DFT results

r²SCANh gives Bi2Si2O7 [C2/m] a static dielectric constant ε_0 of 18.0.
DFT-r2SCAN gives the (332) face of Ta2Be [#140] a surface energy γ of 3.01 J m⁻².